First-principles data

| compound | method | Reuss bulk modulus at 300 K by PBEsol [GPa] |
|---|---|---|
| alpha-lithium metaborate | PBEsol, Reuss's bound at 300 K | 30.9 |